DFT results

According to r²SCAN+rVV10, TiW2O8 (C2/m) has a V/N of 13.3 Å³ per atom.